Computed values

compound & case & functional & remark & IR intensity increase ΔI per cell, as one line of the same peak height [km/mol] \\
\hline
Si(100)-(2×1) with coadsorbed OH and H (one pair per dimer, all OH along one edge of the dimer row) & gain peak (mostly the bend of OH bonded to Si) in the infrared difference spectrum (after less before, reacting groups only, field normal to the surface, 20 cm-1 line width) of the step O-H* + Hf(NEtMe)4 → O-Hf(NEtMe)3* + HNEtMe, A_cell = 1.2 nm² & r2SCAN+rVV10 & not checked against measurements; this method's intensities are noisy on Si and Ge, and weak ones by twofold or more; the product may have lower forms & 21 \\
α-cristobalite SiO₂(101) with a single-silanol density of 4.9 nm⁻² & gain peak (mostly the antisymmetric C-H stretch of CH3 bonded to Si; the lower in wavenumber of 2 such) in the infrared difference spectrum (after less before, reacting groups only, field normal to the surface, 20 cm-1 line width) of the step O-H* + SiMe3Cl → O-SiMe2Cl* + CH4, A_cell = 1.6 nm² & r2SCAN+rVV10 & not checked against measurements; the product may have lower forms & 2.1 \\